DFT results

Crystal	Symmetry	Functional	Remark	ω_max(Γ) [cm^-1]
orthorhombic Cd5S3SeTe	Imm2	DFT-PBEsol	without LO-TO splitting	269
orthorhombic TaMn2Co3	Cmmm	MACE-MPA-0 (machine-learned potential)	without LO-TO splitting	256
cubic Rh2CoAl	Fm-3m	DFT-PBEsol	without LO-TO splitting	315
rhombohedral KInH	R-3m	DFT-PBEsol	without LO-TO splitting	1219
tetragonal Ti4PdS8	I-4m2	DFT-PBEsol	without LO-TO splitting	434
hexagonal SrPt3Si2	P6_3/mmc	SevenNet-0 (machine-learned potential)	without LO-TO splitting	290
CoCu	R-3m	PET-OMat-S (machine-learned potential)	without LO-TO splitting	294
tetragonal Nb3Pd2	I4/mmm	DFT-PBEsol	without LO-TO splitting	239
tetragonal Co3Ag2Cu2	I4mm	MACE-MPA-0 (machine-learned potential)	without LO-TO splitting	226
tetragonal ScAlGe	P4/nmm	DFT-PBEsol	without LO-TO splitting	316
tetragonal MgY4Te5	I4/m	DFT-PBEsol	without LO-TO splitting	212
hexagonal Ti4C2SSe	P-6m2	PET-OMat-S (machine-learned potential)	without LO-TO splitting	588
PtNiCu2Al6	Cm	PET-OMat-S (machine-learned potential)	without LO-TO splitting	388
hexagonal K2HfH6	P-62m	PET-OMAD-S (machine-learned potential)	without LO-TO splitting	1403
monoclinic B7N4P3	Cm	rVV10	without LO-TO splitting	1331
Zr3N	R-3c	DFT-PBEsol	without LO-TO splitting	517